Simulation summary

| Formula | Case | Functional | Remark | Result |
|---|---|---|---|---|
| Ir(111)-(2×2) with 0.25 ML of O in fcc sites | C atom (bonded to 3 C and Ru; one of 2 alike) of intact adsorbed Ru(EtCp)2, coverage 0.98 × 10¹⁴ cm⁻² | r2SCAN on r2SCAN+rVV10 geometries | partly dissociated, with a bond stretched by over 18%; the hole is probably overscreened in this small cell | atoms-in-molecules (AIM) charge on C with the core vacancy present and its charge counted -1.19 e; screening electrons gained by the adsorbate with the core hole (Bader count, which overstates charge transfer) 0.49 |
| clean Ru(0001) | C atom (in C6H18N3Sn; bonded to 3 H and N; one of 6 alike) of reacted Sn(NMe2)4 (split into C6H18N3Sn (on Ru) and C2H6N (on Ru)), coverage 0.99 × 10¹⁴ cm⁻² | r2SCAN on r2SCAN+rVV10 geometries | other products may be lower | ground-state Bader charge of C 0.30 e; atoms-in-molecules (AIM) charge on C with the core vacancy present and its charge counted -0.80 e; screening electrons gained by the adsorbate with the core hole (Bader count, which overstates charge transfer) 0.60; difference between the highest and lowest initial-state C 1s shifts of like atoms 0.41 eV |
| bare Mo(110) | C atom (bonded to 3 H and C) of intact adsorbed EtOH, coverage 0.89 per nm² | r2SCAN on r2SCAN+rVV10 geometries | - | ground-state Bader charge of C 0.01 e; atoms-in-molecules (AIM) charge on C with the core vacancy present and its charge counted -1.12 e; screening electrons gained by the adsorbate with the core hole (Bader count, which overstates charge transfer) 0.40 |
| clean (0001)-oriented α-Al2O3 surface | C atom (bonded to 4 F) of intact adsorbed CF4, coverage 0.73 × 10¹⁴ cm⁻² | r2SCAN on r2SCAN+rVV10 geometries | - | ground-state Bader charge of C 2.61 e |
| gaseous butanal | C atom (bonded to 3 H and C), in the isolated-molecule limit | r2SCAN on r2SCAN+rVV10 geometries | - | ground-state Bader charge of C 0.00 e; atoms-in-molecules (AIM) charge on C with the core vacancy present and its charge counted -1.11 e |
| dimerized Si(100) (2×1) with a monolayer of Cl, one on each dimer atom | C atom (in C4H10AlO; bonded to 3 H and Al) of reacted AlMe2(OiPr) (split into C4H10AlClO (with Cl from the slab, with no bond to the surface) and CH3 (on Si)), coverage 0.85 × 10¹⁴ cm⁻² | r2SCAN on r2SCAN+rVV10 geometries | other products may be lower | ground-state Bader charge of C -0.73 e; atoms-in-molecules (AIM) charge on C with the core vacancy present and its charge counted -1.40 e; screening electrons gained by the adsorbate with the core hole (Bader count, which overstates charge transfer) 0.14 |
| α-cristobalite SiO2(101) with 4.9 single silanols per nm² | C atom (in C9H16HfN2; bonded to H, 2 C and Hf; one of 5 alike) of the adsorbed product of the step O-Hf(C5H5)(NMe2)2* + H → O-Hf(C5H5)(NMe2)(NMeCH2)* + H2 (earlier: HfCp(NMe2)3 binds at O-H and loses NMe2 as HNMe2), coverage 0.61 per nm² | r2SCAN on r2SCAN+rVV10 geometries | the product may have lower forms | ground-state Bader charge of C -0.19 e; atoms-in-molecules (AIM) charge on C with the core vacancy present and its charge counted -1.29 e; screening electrons gained by the adsorbate with the core hole (Bader count, which overstates charge transfer) 0.09; difference between the highest and lowest initial-state C 1s shifts of like atoms 0.07 eV |
| bare RuAl (110) substrate | C atom (bonded to 3 H and B, and to Ru of the surface; one of 2 alike) of intact adsorbed BMe3, coverage 1.00 × 10¹⁴ cm⁻² | r2SCAN on r2SCAN+rVV10 geometries | - | ground-state Bader charge of C -0.66 e; atoms-in-molecules (AIM) charge on C with the core vacancy present and its charge counted -1.34 e; screening electrons gained by the adsorbate with the core hole (Bader count, which overstates charge transfer) 0.57 |